| formula | system | functional | remark | energy of the transition state with respect to the neutral dangling bond plus free HF [eV] |
|---|---|---|---|---|
| Si•(O₂Si) dangling bond near the Si(110)/SiO₂ boundary | 1.4 Å into the amorphous SiO2 from interface 1, total charge 0, reaction: Si• + HF → Si-F + H | RPBE | one path at one site in one model; the released atom ends up bonded, not free; more than one step, with one saddle converged; not checked against measurements | 0.46 |
| near-interface As dangling bond with two As-Ga back bonds in Al2O3/As-terminated GaAs(001) | 0.7 Å into the GaAs from interface 1, the upper As-terminated (001) face of GaAs against Al2O3, total charge 0, reaction: among the atoms of As• + HF, a step that breaks As-As, O-Al and F-H and forms As-H, As-As and Al-F | DFT-r2SCAN | one path at one site in one model; a more direct path may be much lower; may include a change elsewhere in the stack; not checked against measurements | 0.02 |
| unsaturated bond on a Si atom bonded to three N atoms, close to the interface of Si₃N₄ on the polar faces of GaN | 5.1 Å into the amorphous Si3N4 from interface 2, the N face, (000-1), of GaN against Si3N4, total charge 0, reaction: Si• + HF → Si-F + H | DFT-HSE06 | one path at one site in one model; a higher saddle may be missing; more than one step, with one saddle converged; not checked against measurements | 0.27 |
| threefold-coordinated Si atom bonded to two Si and one O, close to the Al₂O₃/Si(001) interface | 0.6 Å into the Si from interface 1, the upper (001) face of Si against Al2O3, total charge 0, reaction: Si• + HF → Si-F + H | HISS | one path at one site in one model; a route with other bond changes is lower; the released atom ends up bonded, not free; not checked against measurements | 1.28 |
| unsaturated bond on a Si atom bonded to three N atoms, close to the interface of Si₃N₄ on the polar faces of Al₀.₂₅Ga₀.₇₅N | 1.0 Å into the amorphous Si3N4 from interface 2, the N face, (000-1), of Al0.25Ga0.75N against Si3N4, total charge 0, reaction: Si• + HF → Si-F + H | DFT-r2SCAN | one path at one site in one model; the released atom ends up bonded, not free; a doubtful saddle; no saddle lies above both ends; not checked against measurements | -0.55 |
| near-interface Si dangling bond backed by three C, Al₂O₃ on 4H-SiC(0001) | 0.8 Å into the 4H-SiC from interface 1, the Si face, (0001), of 4H-SiC against Al2O3, total charge 0, reaction: Si• + HF → Si-F + H | RPBE | one path at one site in one model; a route with other bond changes is lower; not checked against measurements | 1.08 |